monoclinic HfAu5 in #12 was studied in r²SCAN, where its permittivity at 633 nm (ε1) equals 0.82 and its permittivity at 633 nm (ε2) equals 15. Mg3CuAu12 in P4/mmm was studied in r²SCAN, where its permittivity at 633 nm (ε1) equals -11 and its permittivity at 633 nm (ε2) equals 4.7.